According to DFT-r2SCAN, a Zn atom (bonded to 4 O; 2.90 Å from the defect) at an O vacancy (charge +2; the missing O was bonded to 1 In and 2 Ga; nearest metals Ga at 1.9 Å, Ga at 2.2 Å, In at 2.3 Å, Zn at 2.8 Å and Zn at 2.9 Å) in amorphous InGaZnO₄ (remark: such values missed their lab check; a learned potential made the glass) has a C_Q(⁶⁷Zn) of -18.7 MHz and an electric field gradient asymmetry parameter of 0.84.